Calculated properties

formula  case  functional  remark  activation energy (E_a) relative to the adsorbed reactant state [eV]
CC(CF3)O* dissociation into CF3CO* and C* on Rh(100)  -  rev-vdW-DF2  this method missed its lab check  0.73
the reaction SiH(CH3)3* → SiH(CH3)2* + CH3* on Ru(0001) precovered with 5.9 Cl per nm²  1.02 nm² cell  RPBE//rev-vdW-DF2  the barrier may be too high, as the path starts above the reactants' lowest state; only an estimate, as no saddle converged; the reactant is unbound in this method, so this means little  1.28
CH3NC(ads) → CH2NC(ads) + H(ads) on RuAl(110) with mixed Al/Ru termination  -  RPBE//rev-vdW-DF2  -  1.16
reaction MoCp(CO)2(NO)* → Mo(CO)2(NO)* + (Cp)* on Mo(321) precovered with 10.8 NH per nm²  1.67 nm² cell  rev-vdW-DF2  this method missed its lab check on clean surfaces' barriers; the surface itself rearranges; an adsorbed state may be short-lived; it may split as it lands; the barrier may be far too high, as the path may not begin at the reactant's lowest pose; only an estimate, as no saddle converged  2.04